Computed values

At the HSE06 level, interstitial Cr in Al8SbAs7 (F-43m) (an ordered alloy) shows a nearest-neighbour distance d_NN of Cr (neighbour: Al), charge +2 of 2.69 angstrom and a nearest-neighbour distance d_NN of Cr (neighbour: As), charge +1 of 2.55 angstrom.